DFT results

At the r2SCAN meta-GGA level, VFeKS3 (P21/m) shows a potassium electric field gradient (V_zz) of -1.69 ×10²¹ V/m², an EFG asymmetry parameter η at the K site of 0.03, a K quadrupolar coupling constant C_Q (absolute value) of 2.46 MHz, a highest NQR transition frequency for K of 1.23 MHz, an iron electric field gradient (V_zz) of -8.83 ×10²¹ V/m² and an EFG asymmetry parameter η at the Fe site of 0.48.

According to r²SCAN+rVV10, InTlGe2Cl8 (P-1) has a thallium electric field gradient (V_zz) of 9.35 ×10²¹ V/m², an EFG asymmetry parameter η at the Tl site of 0.75, an indium electric field gradient (V_zz) of -20.7 ×10²¹ V/m², an EFG asymmetry parameter η at the In site of 0.13, an In quadrupolar coupling constant C_Q (absolute value) of 387 MHz and a highest NQR transition frequency for In of 64.4 MHz.